InGa2Al2Sb5 (Cm), neutral Ga-on-Al antisite (site 2 of 2), 30-atom cell by PBE => average outward displacement of the defect's nearest neighbors -0.003 Å, largest displacement magnitude among host-lattice atoms 0.003 Å
hafnium indium carbide MAX phase, neutral C monovacancy (V_C), 32-atom simulation cell by r2SCAN => average outward displacement of the defect's nearest neighbors 0.071 Å, largest displacement magnitude among host-lattice atoms 0.073 Å
ordered InAs0.5Sb0.5 (P3m1), neutral antisite In on the As sublattice (In_As), 36-atom simulation cell by PBE => average outward displacement of the defect's nearest neighbors 0.102 Å, largest displacement magnitude among host-lattice atoms 0.105 Å
GaAl2N3 (P-3m1), neutral antisite Al on the N sublattice (Al_N) (next to 6 Al), 24-atom simulation cell by r2SCAN => average outward displacement of the defect's nearest neighbors 0.166 Å, largest displacement magnitude among host-lattice atoms 0.178 Å
W3MoTe8 (P-6m2), neutral Te vacancy (site 3 of 4), 36-atom cell by rev-vdW-DF2 => average outward displacement of the defect's nearest neighbors -0.236 Å, largest displacement magnitude among host-lattice atoms 0.271 Å
Sr2TiRuO6 (I4/m), neutral antisite Ti on the Sr sublattice (Ti_Sr), 30-atom simulation cell by PBE => average outward displacement of the defect's nearest neighbors -0.101 Å, largest displacement magnitude among host-lattice atoms 1.345 Å
ZnAg3 (Cmmm), neutral Ag monovacancy (V_Ag) (next to 10 Ag and 2 Zn), 32-atom simulation cell by PBE => average outward displacement of the defect's nearest neighbors -0.043 Å, largest displacement magnitude among host-lattice atoms 0.057 Å
HfTiS3Se (P3m1), neutral S monovacancy (V_S) (site 2 of 3), 24-atom simulation cell by PBE+D3(BJ) => average outward displacement of the defect's nearest neighbors 0.036 Å, largest displacement magnitude among host-lattice atoms 0.038 Å
AlInN2 (R3m), neutral N vacancy (next to 1 Al and 3 In), 28-atom cell by PBEsol => average outward displacement of the defect's nearest neighbors -0.072 Å, largest displacement magnitude among host-lattice atoms 0.222 Å
TaNbS3Se (P3m1), neutral Nb vacancy, 24-atom cell by PBE+D3(BJ) => average outward displacement of the defect's nearest neighbors 0.069 Å, largest displacement magnitude among host-lattice atoms 0.085 Å
Sr2Ni2SiGe (Pmm2), neutral Ni vacancy (next to 1 Ge and 2 Si), 24-atom cell by PBEsol => average outward displacement of the defect's nearest neighbors 0.247 Å, largest displacement magnitude among host-lattice atoms 0.330 Å
CdPtF6 (R-3), neutral antisite Cd on the Pt sublattice (Cd_Pt), 32-atom simulation cell by PBEsol => average outward displacement of the defect's nearest neighbors 0.212 Å, largest displacement magnitude among host-lattice atoms 0.217 Å
ordered InP0.75Sb0.25 (Amm2), neutral antisite P on the Sb sublattice (P_Sb), 32-atom simulation cell by PBEsol => average outward displacement of the defect's nearest neighbors -0.188 Å, largest displacement magnitude among host-lattice atoms 0.211 Å
ordered Hf0.2Zr0.8 (P-6m2), neutral Hf monovacancy (V_Hf), 40-atom simulation cell by r2SCAN => average outward displacement of the defect's nearest neighbors -0.042 Å, largest displacement magnitude among host-lattice atoms 0.155 Å
BiIn2GaO6 (R3), neutral antisite Bi on the In sublattice (Bi_In) (site 1 of 2), 30-atom simulation cell by PBE => average outward displacement of the defect's nearest neighbors 0.143 Å, largest displacement magnitude among host-lattice atoms 0.170 Å
WMo2CrN4 (P3m1), neutral Cr monovacancy (V_Cr), 32-atom simulation cell by PBE (remark: doubtful) => average outward displacement of the defect's nearest neighbors 0.048 Å, largest displacement magnitude among host-lattice atoms 0.191 Å
Sn3GeSi2N8 (Pm), neutral N monovacancy (V_N) (site 2 of 8), 28-atom simulation cell by PBEsol (remark: doubtful: the result may have an error that comes from the set-up or the analysis) => average outward displacement of the defect's nearest neighbors -0.191 Å
HfZr2Se6 (P-3m1), neutral Zr vacancy, 36-atom cell by PBE+D3(BJ) => average outward displacement of the defect's nearest neighbors -0.069 Å, largest displacement magnitude among host-lattice atoms 0.098 Å
ordered Ge0.75Si0.25 (P-4m2), neutral Ge monovacancy (V_Ge) (next to 4 Ge), 32-atom simulation cell by PBEsol => average outward displacement of the defect's nearest neighbors -0.346 Å, largest displacement magnitude among host-lattice atoms 0.436 Å
Mn2GaAlSn2 (P4mm), neutral Ga monovacancy (V_Ga), 24-atom simulation cell by r2SCAN => average outward displacement of the defect's nearest neighbors -0.050 Å, largest displacement magnitude among host-lattice atoms 0.138 Å
Sn3GeO8 (Pmmm), neutral O vacancy (site 1 of 4), 24-atom cell by r2SCAN => average outward displacement of the defect's nearest neighbors -0.111 Å, largest displacement magnitude among host-lattice atoms 0.696 Å
FeSi-type cobalt monosilicide, neutral Si monovacancy (V_Si), 32-atom simulation cell by PBE => average outward displacement of the defect's nearest neighbors -0.018 Å, largest displacement magnitude among host-lattice atoms 0.087 Å
ordered Sn0.25Ge0.75 (P3m1), neutral antisite Sn on the Ge sublattice (Sn_Ge) (site 2 of 6), 32-atom simulation cell by PBE => average outward displacement of the defect's nearest neighbors 0.109 Å, largest displacement magnitude among host-lattice atoms 0.114 Å
Zn4SSeTe2 (Cm), neutral antisite Zn on the S sublattice (Zn_S), 32-atom simulation cell by PBE => average outward displacement of the defect's nearest neighbors 0.193 Å, largest displacement magnitude among host-lattice atoms 0.522 Å